First-principles data

crystal; space group; system; method; theoretical minimum direct band gap [eV]
rock-salt BaTe; Fm-3m; +1.2% uniaxial strain along [001]; PBE; 1.977